First-principles data

r²SCAN+rVV10 run on Si(100)-(2×1), with one Cl on each dimer atom, etch step (*Si)2(*SiCl)Si• + F2(g) → (*Si)2(*SiCl)SiF + F(g) (the dangling bond taking F from F2), 1.18 nm² cell (remark: not checked against measurements; its electronic state is in doubt; other bonds change too) finished: reaction energy (from the separated reactants to the adsorbed products, before desorption) = -7.70 eV, desorption energy of the gaseous product = 3.61 eV
rev-vdW-DF2//r²SCAN+rVV10 run on amorphous SiO2 with 4.1 OH per nm², reaction O-H* + BuCN → O-(BuCN·H)* (BuCN = pentanenitrile), 1.45 nm² cell (remark: not checked against measurements; one patch of a glass that a learned potential made; the slab has a lower form) finished: reaction energy (from the separated reactants to the adsorbed products) = -0.38 eV
optB88-vdW//rev-vdW-DF2 run on loss of one H atom from adsorbed CH₃CH₂CHCH₂ to the Mo(110) surface, leaving CH₃CHCHCH₂* and H* (remark: not checked against measurements) finished: reaction energy (each species adsorbed separately) = -0.50 eV
rev-vdW-DF2//r²SCAN+rVV10 run on bare rutile TiO2(110), etch step *OH + *OH → *O + H2O(g) (H2O forming from OH and a neighbouring OH; once the site has reacted with 2 HF), 1.15 nm² cell (remark: not checked against measurements; sensitive to the slab's thickness; the initial surface may have a lower form) finished: reaction energy (to the separated products) = 1.85 eV, reaction energy (to the adsorbed products, before desorption) = 0.40 eV
rev-vdW-DF2 run on the reaction Al(CH3)2Cl* + ScCl3* → Al(CH3)2Cl2* + ScCl2* on Al/Sc-terminated Al3Sc(111) (remark: this method puts whole depositions too far uphill) finished: reaction energy (each species adsorbed separately) = 1.02 eV
HSE06-D3(BJ)//r²SCAN+rVV10 run on amorphous Ta₂O₅ film surface with an areal OH density of 4.7/nm², reaction O-H* + MoO2Cl2 → O-MoO2Cl* + HCl at a full inhibitor layer of butanethiol (bound by BuSH + OH* → C4H9S* + H2O; 3.1 per nm²), less one molecule per cell,, 1.27 nm² cell (remark: not checked against measurements; one patch of a glass that a learned potential made; the separated products may be too high; the slab has a lower form) finished: reaction energy (from the separated reactants to the separated products) = -0.55 eV
r²SCAN+rVV10 run on otherwise clean Si(001)-2×1 with one Sn atom as the first atom's dimer partner, reaction Cl* + H* → HCl(g) (recombinative desorption) at neighbouring atoms of two dimers in one row (Si-Cl and Si-H), 2.36 nm² cell (remark: not checked against measurements) finished: reaction energy (to the separated products) = 2.73 eV
r²SCAN+rVV10//rev-vdW-DF2 run on the reaction BF* → B* + F* on Ir(111) (remark: not checked against measurements) finished: reaction energy (each species adsorbed separately) = 2.08 eV
RPBE//rev-vdW-DF2 run on *Ta(NH₂)F → *Ta(HF)(NH) on ε-TaN(101̄1) (N-terminated) (remark: this method puts whole depositions too far uphill) finished: reaction energy (each species adsorbed separately) = 2.20 eV
optB88-vdW//rev-vdW-DF2 run on the reaction CH3C(CH3)NH* → CH3C(CH3)N* + H* on N/Ti-terminated TiN(100) (remark: not checked against measurements) finished: reaction energy (each species adsorbed separately) = 0.59 eV
HSE06-D3(BJ)//r²SCAN+rVV10 run on amorphous Al₂O₃ film surface with an areal OH density of 7.2/nm², reaction MoCl5 → MoCl4* + Cl* at a full inhibitor layer of butylsilane (bound by SiH3(nBu) + H* → SiC4H11* + H2; 2.7 per nm²), less one molecule per cell,, 1.11 nm² cell (remark: not checked against measurements; in the adsorbed product the ligand only bridges to the surface; one patch of a glass that a learned potential made; the slab has a lower form) finished: reaction energy (from the separated reactants to the adsorbed products) = -1.27 eV
RPBE//rev-vdW-DF2 run on reaction Rh(PF3)* → Rh* + PF3* on Rh(111) precovered with 3.0 PF3 per nm², 1.01 nm² cell (remark: this method puts whole depositions too far uphill) finished: reaction energy (each species adsorbed separately) = 0.00 eV
optB88-vdW//rev-vdW-DF2 run on the reaction H2O* + Cl* → HCl* + OH* on Ru(0001) (remark: not checked against measurements) finished: reaction energy (each species adsorbed separately) = 1.43 eV
optB88-vdW//rev-vdW-DF2 run on reaction HMe-amd* → Me-amd* + H* on Al/Co-terminated CoAl(110), HMe-amd: N,N'-dimethylacetamidine, Me-amd: N,N'-dimethylacetamidinate (remark: not checked against measurements) finished: reaction energy (each species adsorbed separately) = -0.62 eV
r²SCAN+rVV10//rev-vdW-DF2 run on reaction Al(EtCp)Cl* → AlCl* + (EtCp)* on Al-terminated RuAl(100) (remark: this method puts whole depositions too far uphill) finished: reaction energy (each species adsorbed separately) = 0.52 eV
r²SCAN+rVV10 run on OH-covered wurtzite ZnO(0001) with 5.6 bridging OH groups per nm², reaction O-H* + ZrCl4 → O-ZrCl3* + HCl (first ligand exchange), 1.08 nm² cell (remark: not checked against measurements; the polar slab has an unscreened field) finished: reaction energy (from the separated reactants to the separated products) = -2.12 eV, reaction energy (from the separated reactants to the separated products, at the best site found) = -2.36 eV